{"formula": "K5O2Br", "sg": "Cmcm, No. 63", "xc": "r2SCAN+rVV10", "hole mass (along a) [m_e]": 8.6, "hole mass (along c) [m_e]": 17, "hole mass (along b) [m_e]": 31}